{"compound": "OH on Si(111) terminated by one H atom per surface Si atom", "system": "coverage 0.87 per nm², intact", "method": "r²SCAN+rVV10", "remark": "a bond of the surface opens", "shift in the local vacuum level above the surface upon adsorption [eV]": 0.18, "adsorbate magnetic moment, Hirshfeld spin analysis, magnitude [μ_B]": 0.02}